Calculated properties

HgRh2Se4 (Fd-3m), Hg on Rh's site by r²SCAN with HSE06 band edges (remark: further charges may be stable) → number of unpaired electrons (q = +1) 2, number of unpaired electrons (q = -1) 0.00
Bi2Mg4O9 (P-3c1), native oxygen interstitial (O_i) by r²SCAN with HSE06 band edges → number of unpaired electrons (q = +2) 2, number of unpaired electrons (q = +1) 1, number of unpaired electrons (q = 0) 0.00
CdP2 (Pna21), Si on P's site, site 4a at 0.12 0.44 0.35 by r²SCAN with HSE06 band edges → number of unpaired electrons (q = +1) 0.00, number of unpaired electrons (q = 0) 1, number of unpaired electrons (q = -1) 0.00
MgCN2 (R-3m), substitutional lithium impurity at the magnesium site (Li_Mg) by r²SCAN with HSE06 band edges (remark: further charges may be stable) → number of unpaired electrons (q = 0) 1, number of unpaired electrons (q = -1) 0.00
Ba2HfTiO6 (P4mm), substitutional niobium impurity at the titanium site (Nb_Ti) by r²SCAN with HSE06 band edges (remark: further charges may be stable) → number of unpaired electrons (q = +1) 0.00, number of unpaired electrons (q = 0) 1
LiTiF5 (C2/c), substitutional aluminum impurity at the titanium site (Al_Ti) by r²SCAN with HSE06 band edges (remark: further charges may be stable) → number of unpaired electrons (q = 0) 1, number of unpaired electrons (q = -1) 0.00
HgP2 (P43212), phosphorus vacancy defect (Vac_P), at (0.02, 0.02, 0.63) on the 8b Wyckoff position by r²SCAN with HSE06 band edges (remark: further charges may be stable) → number of unpaired electrons (q = +1) 0.00, number of unpaired electrons (q = 0) 1, number of unpaired electrons (q = -1) 0.00
MgCdSi2P4 (I-4), substitutional lithium impurity at the magnesium site (Li_Mg) by r²SCAN with HSE06 band edges (remark: further charges may be stable) → number of unpaired electrons (q = 0) 1, number of unpaired electrons (q = -1) 0.00
ilmenite-type CuVO3 (R-3), interstitial H by r²SCAN with HSE06 band edges → number of unpaired electrons (q = +1) 0.00, number of unpaired electrons (q = 0) 1, number of unpaired electrons (q = -1) 0.00
Sr3GeO5 (P4/ncc), substitutional europium impurity at the strontium site (Eu_Sr), Wyckoff site 8f, x = 0.06, y = 0.94, z = 0.25 by r²SCAN with HSE06 band edges → number of unpaired electrons (q = +1) 6, number of unpaired electrons (q = 0) 7
CdSe (P63mc), selenium-on-cadmium antisite defect (Se_Cd), Wyckoff position 2a (0, 0, 0) by r²SCAN+rVV10 with HSE06 band edges (remark: further charges may be stable) → number of unpaired electrons (q = +2) 0.00, number of unpaired electrons (q = +1) 1, number of unpaired electrons (q = 0) 0.00, number of unpaired electrons (q = -2) 0.00
LiSr2(CN2)Br3 (Fd-3m), native bromine interstitial (Br_i) by r²SCAN with HSE06 band edges → number of unpaired electrons (q = +1) 0.00, number of unpaired electrons (q = 0) 1, number of unpaired electrons (q = -1) 0.00
RbSmO2 (R-3m), substitutional carbon impurity at the oxygen site (C_O) by r²SCAN with HSE06 band edges (remark: further charges may be stable) → number of unpaired electrons (q = +4) 0.00, number of unpaired electrons (q = 0) 2, number of unpaired electrons (q = -1) 1, number of unpaired electrons (q = -2) 0.00
BaSr2As2 (P-3m1), substitutional oxygen impurity at the arsenic site (O_As) by r²SCAN+rVV10 with HSE06 band edges → number of unpaired electrons (q = +1) 0.00, number of unpaired electrons (q = 0) 1
BiSnSbO6 (P-31c), substitutional fluorine impurity at the oxygen site (F_O) by r²SCAN with HSE06 band edges → number of unpaired electrons (q = +1) 0.00, number of unpaired electrons (q = 0) 1, number of unpaired electrons (q = -1) 0.00
Mg2(SeO3)F2 (Pnma), substitutional chlorine impurity at the oxygen site (Cl_O), 4c position, (x, y, z) = (0.16, 0.25, 0.1) by r²SCAN with HSE06 band edges → number of unpaired electrons (q = +1) 0.00, number of unpaired electrons (q = 0) 1, number of unpaired electrons (q = -1) 0.00